{"compound": "Re2WScC3(10-10)", "space_group": "P3m1, #156", "method": "DFT-r2SCAN", "γ_surf [J/m2]": 3.10}
{"compound": "Lu2Ni9Al", "space_group": "Cmmm", "system": "(101) surface", "method": "DFT-r2SCAN", "γ_surf [J/m2]": 2.12}